Calculated properties

Within SevenNet-l3i5 (machine-learned potential), Ru5FeTi3Si3 (Imm2) is found to have a polycrystalline shear modulus in the Voigt-Reuss-Hill approximation of 56.48 GPa, a Young's modulus (Voigt–Reuss–Hill average) of 158.0 GPa, a highest Γ-point phonon frequency of the simulation cell of 315.0 cm-1, an enthalpy of mixing ΔH_mix from the Fm-3m end members TiFe2Si and TiRu2Si of 25.60 meV/atom, a Hill-averaged Poisson ratio of 0.399 and a longitudinal sound velocity v_l (polycrystalline) of 6.415 km s⁻¹. Within LDA, Si substituting for Mo in BaMoO4 (C2/c) (1 in 4) is found to have a cell spin magnetic moment of 2 μB and a maximum spin magnetic moment on a single atom of 0.516 μB.